First-principles data

| formula | system | theory | remark | shortest bond length Ru-Ru [Å] | longest bond length Ru-Ru [Å] | bond length Ru-C (to the adsorbate) [Å] | bond length Ru-Ru (to the adsorbate) [Å] |
|---|---|---|---|---|---|---|---|
| bare (0001)-oriented ruthenium surface | surface Ru atom (bonded to 9 Ru, and to C and Ru of the adsorbate; 0.1 Å below the adsorbate-free surface's top heavy atom) beside reacted tricarbonyl(2,3-dimethylbutadiene)ruthenium (split into C8H10O2Ru (on Ru) and CO (on Ru)), adsorption density 0.99 nm⁻² | r2SCAN+rVV10 | other products may be lower | 2.55 | 2.75 | 2.07 | 2.57 |